Computed values

We ran r2SCAN on the polar Pca2₁ phase of HfO2 with 12.5 cat.% Er and compensating vacancies on 3.12% of O sites (no applied stress, Hf28Er4O62 quasirandom supercell (one configuration), homogeneous reversal via polar-spacer layer interchange) (remark: not checked against measurements) and found that its polarization switching barrier is 49.9 meV per formula unit, its relative energy of the reversed state (initial state = 0, dopants not redistributed) is 38.6 meV per formula unit and its spontaneous polarization P_s (half the switched charge along c) is 42.0 μC cm⁻². When cation-codoped polar orthorhombic HfO2 containing La (6.25% of cation sites) and Ta (6.25% of cation sites) (stress-free, single Hf28La2Ta2O64 special quasirandom structure, collective polarization reversal through the Pbcm intermediate with oxygen crossing the cation planes) is calculated with r2SCAN+rVV10 (remark: not checked against measurements), the polarization switching barrier is 150.2 meV per formula unit, the relative energy of the reversed state (initial state = 0, dopants not redistributed) is 0.8 meV per formula unit and the spontaneous polarization P_s (half the switched charge along c) is 68.2 μC cm⁻². When w-AlN with 8.33% La on the cation sublattice, ordered as complete columns parallel to c (σ = 0, Al44La4N48 cell, lowest unconstrained +P → −P path found for 48 f.u.) is calculated with r2SCAN (remark: not checked against measurements), the polarization switching barrier is 73.4 meV per formula unit. We ran LDA on the polar Pca2₁ phase of ZrO2 with 6.25 cat.% Sm and compensating vacancies on 1.56% of O sites (no applied stress, Zr30Sm2O63 quasirandom supercell (one configuration), homogeneous reversal via polar-spacer layer interchange) (remark: not checked against measurements) and found that its polarization switching barrier is 28.8 meV per formula unit, its relative energy of the reversed state (initial state = 0, dopants not redistributed) is 20.3 meV per formula unit and its spontaneous polarization P_s (half the switched charge along c) is 49.0 μC cm⁻². We ran r2SCAN on cation-codoped polar orthorhombic ZrO2 containing In (6.25% of cation sites) and Nb (6.25% of cation sites) (0 GPa, one Zr28In2Nb2O64 quasirandom supercell, spatially uniform +P to −P switching, tetragonal pathway) (remark: not checked against measurements) and found that its polarization switching barrier is 35.3 meV per formula unit, its relative energy of the reversed state (initial state = 0, dopants not redistributed) is -0.8 meV per formula unit and its spontaneous polarization P_s (half the switched charge along c) is 51.2 μC cm⁻². We ran r2SCAN+rVV10 on Ge-doped polar orthorhombic (Pca2_1) ZrO2 with Ge on 6.25% of cation sites, the dopants filling adjacent cation planes normal to the polar phase's c axis in turn (Pbcm-mediated uniform switching, O displaced through the metal planes, Zr30Ge2O64 supercell, no external stress) (remark: not checked against measurements) and found that its polarization switching barrier is 147.0 meV per formula unit, its relative energy of the reversed state (initial state = 0, dopants not redistributed) is 0.0 meV per formula unit and its spontaneous polarization P_s (half the switched charge along c) is 78.1 μC cm⁻². When Gd,Ti-codoped polar orthorhombic (Pca2_1) Hf0.5Zr0.5O2 with Gd on 6.25% and Ti on 3.12% of the cation sites and compensating vacancies on 1.56% of the O sites (cell relaxed to zero stress, single Zr15Hf14Gd2TiO63 SQS, lowest-energy polarization inversion path found with no imposed uniformity, 32 f.u.) is calculated with PBEsol (remark: not checked against measurements), the polarization switching barrier is 22.8 meV per formula unit. We ran r2SCAN+rVV10 on cation-codoped polar orthorhombic ZrO2 containing Lu (3.12% of cation sites) and Ta (3.12% of cation sites) (0 GPa, one Zr30LuTaO64 quasirandom supercell, spatially uniform +P to −P switching, tetragonal pathway) (remark: not checked against measurements) and found that its polarization switching barrier is 41.1 meV per formula unit, its relative energy of the reversed state (initial state = 0, dopants not redistributed) is -1.3 meV per formula unit and its spontaneous polarization P_s (half the switched charge along c) is 53.5 μC cm⁻². When the polar Pca2₁ phase of Hf0.5Zr0.5O2 with 6.25 cat.% Ce (biaxially strained (+3%) (111) film, single Hf15Zr15Ce2O64 SQS, coherent polarization reversal, O-crossing path through Pbcm (cation planes traversed)) is calculated with LDA (remark: not checked against measurements), the polarization switching barrier is 170.0 meV per formula unit, the relative energy of the reversed state (initial state = 0, dopants not redistributed) is -10.7 meV per formula unit and the spontaneous polarization P_s (half the switched charge along c) is 74.7 μC cm⁻². We ran r2SCAN on wurtzite Al0.75Sc0.25N with Y on 16.7% of the cation sites ((0001) film at +2% biaxial strain, one quasi-random Al28Sc12Y8N48 cell, uniform polarization reversal through the layered hexagonal structure) (remark: not checked against measurements) and found that its polarization switching barrier is 149.1 meV per formula unit and its relative energy of the reversed state (initial state = 0, dopants not redistributed) is 0.2 meV per formula unit. We ran PBEsol on polar orthorhombic (Pca21) Hf0.5Zr0.5O2 with Sc on 6.25% of the cation sites and F on 3.12% of the anion sites (stress-free, single Hf15Zr15Sc2O62F2 special quasirandom structure, collective polarization reversal through the Pbcm intermediate with oxygen crossing the cation planes) (remark: not checked against measurements) and found that its polarization switching barrier is 143.1 meV per formula unit, its relative energy of the reversed state (initial state = 0, dopants not redistributed) is 1.0 meV per formula unit and its spontaneous polarization P_s (half the switched charge along c) is 65.3 μC cm⁻². We ran r2SCAN+rVV10 on Al-doped ferroelectric orthorhombic HfO2 (Pca2_1, 12.5% of cation sites) with charge-compensating vacancies on 3.12% of the O sites and the dopants successively filling adjacent cation planes perpendicular to the a axis (zero stress, Hf28Al4O62 supercell, homogeneous switching with the polar and spacer layers exchanging roles) (remark: not checked against measurements) and found that its polarization switching barrier is 42.8 meV per formula unit, its relative energy of the reversed state (initial state = 0, dopants not redistributed) is 17.8 meV per formula unit and its spontaneous polarization P_s (half the switched charge along c) is 37.7 μC cm⁻². When the polar Pca2₁ phase of ZrO2 with 6.25 cat.% Ce ((111)-oriented film at +2% biaxial strain, single Zr30Ce2O64 special quasirandom structure, lowest unconstrained polarization-switching path found for 32 formula units) is calculated with LDA (remark: not checked against measurements), the polarization switching barrier is 14.0 meV per formula unit. We ran LDA on wurtzite GaN with Sc on 50% of the cation sites, with the dopants confined to every second basal plane (stress-free, Ga24Sc24N48 cell, lowest unconstrained path found for polarization reversal in 48 formula units) (remark: not checked against measurements) and found that its polarization switching barrier is 66.3 meV per formula unit. When polar orthorhombic (Pca21) ZrO2 with Mg on 3.12% of the cation sites and compensating vacancies on 1.56% of the O sites ((001) film at +2% biaxial strain, one quasi-random Zr31MgO63 cell, uniform polarization reversal with oxygen crossing the cation planes, through Pbcm) is calculated with r2SCAN (remark: not checked against measurements), the polarization switching barrier is 151.9 meV per formula unit, the relative energy of the reversed state (initial state = 0, dopants not redistributed) is 0.0 meV per formula unit and the spontaneous polarization P_s (half the switched charge along c) is 71.3 μC cm⁻². We ran LDA on wurtzite-structure AlN (stress-free, uniform polarization reversal through the layered hexagonal structure) (remark: not checked against measurements) and found that its polarization switching barrier is 194.1 meV per formula unit. When wurtzite Al0.83Sc0.17N with Lu on 2.08% of the cation sites (stress-free, one quasi-random Al39Sc8LuN48 cell, uniform polarization reversal through the layered hexagonal structure) is calculated with LDA (remark: not checked against measurements), the polarization switching barrier is 109.9 meV per formula unit, the relative energy of the reversed state (initial state = 0, dopants not redistributed) is 1.1 meV per formula unit and the spontaneous polarization P_s (half the switched charge along c) is 123.1 μC cm⁻². We ran PBEsol on wurtzite-type AlN with neodymium substituted on 16.7% of the cation sites (0 GPa, one Al40Nd8N48 quasirandom supercell, spatially uniform +P to −P switching through P6_3/mmc) (remark: not checked against measurements) and found that its polarization switching barrier is 250.5 meV per formula unit, its relative energy of the reversed state (initial state = 0, dopants not redistributed) is 9.4 meV per formula unit and its spontaneous polarization P_s (half the switched charge along c) is 120.6 μC cm⁻². We ran r2SCAN+rVV10 on wurtzite AlN with Lu on 4.17% of the cation sites (stress-free, one quasi-random Al46Lu2N48 cell, lowest unconstrained path found for polarization reversal in 48 formula units) (remark: not checked against measurements) and found that its polarization switching barrier is 86.0 meV per formula unit. When the polar Pca2₁ phase of ZrO2 with 3.12 cat.% Sr and compensating vacancies on 1.56% of O sites (biaxially strained (+1%) (111) film, single Zr31SrO63 SQS, coherent polarization reversal through the tetragonal structure) is calculated with HSE06 on r2SCAN+rVV10 geometries (remark: not checked against measurements), the polarization switching barrier is 27.0 meV per formula unit. When the polar Pca2₁ phase of Hf0.5Zr0.5O2 with 3.12 cat.% Ca and compensating vacancies on 1.56% of O sites (film orientation (001), biaxial strain -3%, one Zr16Hf15CaO63 SQS, switching path: uniform, polar ↔ spacer layer swap) is calculated with r2SCAN+rVV10 (remark: not checked against measurements), the polarization switching barrier is 62.9 meV per formula unit, the relative energy of the reversed state (initial state = 0, dopants not redistributed) is 26.5 meV per formula unit and the spontaneous polarization P_s (half the switched charge along c) is 58.2 μC cm⁻². We ran r2SCAN+rVV10 on wurtzite-type GaN with gadolinium substituted on 8.33% of the cation sites ((0001)-oriented film at +3% biaxial strain, single Ga44Gd4N48 special quasirandom structure, lowest unconstrained polarization-switching path found for 48 formula units) (remark: not checked against measurements) and found that its polarization switching barrier is 86.5 meV per formula unit. We ran r2SCAN on polar orthorhombic (Pca21) ZrO2 with Al on 6.25% of the cation sites, Ga on 6.25% of the cation sites and compensating vacancies on 3.12% of the O sites (stress-free, one quasi-random Zr28Al2Ga2O62 cell, uniform polarization reversal with oxygen crossing the cation planes, through Pbcm) (remark: not checked against measurements; the polar phase is strongly distorted; includes an atom's hop to another site) and found that its polarization switching barrier is 147.9 meV per formula unit, its relative energy of the reversed state (initial state = 0, dopants not redistributed) is 23.8 meV per formula unit and its spontaneous polarization P_s (half the switched charge along c) is 79.7 μC cm⁻². When the polar Pca2₁ phase of Hf0.5Zr0.5O2 with 3.12 cat.% Pb and compensating vacancies on 1.56% of O sites (0 GPa, one Zr16Hf15PbO63 quasirandom supercell, spatially uniform +P to −P switching, tetragonal pathway) is calculated with r2SCAN+rVV10 (remark: not checked against measurements), the polarization switching barrier is 62.9 meV per formula unit, the relative energy of the reversed state (initial state = 0, dopants not redistributed) is 42.8 meV per formula unit and the spontaneous polarization P_s (half the switched charge along c) is 48.4 μC cm⁻².